Calculated properties

hybrid DFT (HSE06) gives SiO2 (silicon(IV) oxide) (space group I-42d, tetragonal) a computed band gap of 7.7 eV. When SiO2 (amorphous, fused silica) is measured, the band gap is 9.0 eV (298 K).